First-principles data

We ran HSE06 on Ge1 Si3 Ti1 W1 (P4/mmm) and found that its enthalpy of formation is -0.32 eV/atom.
When scheelite-type YAsO₄ is calculated with HSE06, the enthalpy of formation is -2.50 eV/atom.
We ran MS-PBEl on Ca1 O3 W1 (R3̄c) (remark: doubtful: it includes the strain energy of another functional's geometry) and found that its enthalpy of formation is -2.15 eV/atom.
When Cd1 La2 Si1 (Fm3̄m) is calculated with BLYP, the enthalpy of formation is -0.40 eV/atom.
When Al2 C4 Mo1 Ti5 (P3̄m1) is calculated with AM05, the enthalpy of formation is -0.70 eV/atom.
When Hg1 O3 Sr2 (R3̄m) is calculated with revTPSS (remark: doubtful: it includes the strain energy of another functional's geometry), the enthalpy of formation is -2.02 eV/atom.
When Au1 Cu1 Hg1 S4 Sn1 (I4̄) is calculated with SCAN+rVV10, the enthalpy of formation is -0.27 eV/atom.
We ran HSE06 on Pd1 Sb1 Sr1 (P6₃/mmc) (remark: doubtful: it includes the strain energy of another functional's geometry) and found that its enthalpy of formation is -1.05 eV/atom.
We ran PBEsol on Cd1 Se1 Te4 Zn4 (Imm2) and found that its enthalpy of formation is -0.44 eV/atom.
We ran PET-OMat-S (machine-learned potential) on C2 Ge1 Sn1 V2 (P3m1) and found that its enthalpy of formation is 0.66 eV/atom.
When Hg1 S4 Te1 Zn4 (R3m) is calculated with AM05 (remark: doubtful: it includes the strain energy of another functional's geometry), the enthalpy of formation is -0.50 eV/atom.
When Ca1 Ge4 O9 (C2) is calculated with MACE-MPA-0 (machine-learned potential), the enthalpy of formation is -2.05 eV/atom.
When Al3 As1 P2 (Cm) is calculated with PBEsol, the enthalpy of formation is -0.53 eV/atom.
When Cs2RbAuC4N4 (Cc) is calculated with PBEsol, the enthalpy of formation is -0.14 eV/atom.
We ran r²SCAN+SOC on Hf3TaN (Pm-3m) and found that its enthalpy of formation is -0.76 eV/atom.
We ran vdW-DF-cx on CsLiMgO2 (C2/m) (remark: doubtful: it includes the strain energy of another functional's geometry) and found that its enthalpy of formation is -2.11 eV/atom.
We ran PET-OMat-S (machine-learned potential) on Ag6 Au2 Se1 Te3 (R3) and found that its enthalpy of formation is -0.08 eV/atom.
When Cd3 Mg3 S4 Te2 (P3m1) is calculated with MS0, the enthalpy of formation is -0.90 eV/atom.
When Cs1 Ga1 Se2 (C2) is calculated with BLYP (remark: doubtful: it includes the strain energy of another functional's geometry), the enthalpy of formation is -1.00 eV/atom.
We ran r2SCAN on Ag1 Mg4 Sc3 (Im3̄m) and found that its enthalpy of formation is -0.04 eV/atom.
We ran GAM on C1 P1 Ta4 (C2/m) (remark: doubtful: it includes the strain energy of another functional's geometry) and found that its enthalpy of formation is -0.12 eV/atom.
When Br3 K2 Na1 (I4/mmm) is calculated with HSE06 (remark: doubtful: it includes the strain energy of another functional's geometry), the enthalpy of formation is -1.84 eV/atom.
We ran rev-vdW-DF2 on ordered Mg₀.₄Cd₀.₆O (Imm2) and found that its enthalpy of formation is -1.79 eV/atom.
We ran PBEsol on Cr1 H2 Ti2 (I4/mmm) and found that its enthalpy of formation is -0.29 eV/atom.